Computed values

* hafnium tantalum nitride Hf₄TaN₄ in I4/m: LDA net spin moment 0.0 μB per atom
* barium bismuth oxide BaBi₂O₆ in P3̄1m: an optimally tuned hybrid (PBE-based) tuned short-range exact-exchange admixture 20.5 %, Wannier function spread (tuning orbital) 2.94 Å²
* EuBiO2Br2 in P4mm: r²SCAN+rVV10 (remark: the magnetic order is undecided) net spin moment 1.0 μB per atom
* Ag₁₆Sn₇TaTe₈S₁₆ in P1, (110) slab: r²SCAN+rVV10 (remark: perhaps lowered by a distortion) surface energy 0.5 J/m^2